DFT results

Task: estimate the PBEsol on rescaled r²SCAN geometries result for the Mo_Ru-N_i pair in hexagonal Ru [P6₃/mmc, no. 194] (cell with 96 lattice sites, defect–defect distance 2.02 Å, 4 bridging host atoms, N 5-fold coordinated to Ru) (remark: not checked against measurements).
Answer: Eb (positive if bound) 0.416 eV

Task: estimate the r²SCAN result for the Ti-Ti pair (Ti on Al's site) in RuAl [Pm-3m] (CsCl type structure, 108-site supercell, 3.06 Å apart, on lattice sites 2.98 Å apart, sharing 4 host neighbours) (remark: not checked against measurements).
Answer: Eb (positive if bound) -0.102 eV

Task: estimate the RPBE on rescaled r²SCAN geometries result for the Al_Mo-H_i pair in cubic Mo [Im-3m, no. 229] (cell with 108 lattice sites, defect–defect distance 2.83 Å, 2 bridging host atoms, H 4-fold coordinated to Mo) (remark: not checked against measurements).
Answer: Eb (positive if bound) 0.095 eV

Task: estimate the RPBE on rescaled r²SCAN geometries result for the Mn_Cu–Ru_Cu defect pair in cubic Cu [Fm-3m, no. 225] (108-site cell, d_pair = 3.57 Å, site-to-site distance 3.57 Å, 4 host neighbors in common) (remark: the same calculation in r2SCAN missed its lab check on indium's pairs in Cu and Ag).
Answer: Eb (positive if bound) 0.052 eV